Simulation summary

Compound	Symmetry	Method	Hole density-of-states effective mass (HSE06) [m_e]
Ag3AsSe4	#31	HSE06 with spin-orbit coupling where it matters, at 300 K	3.10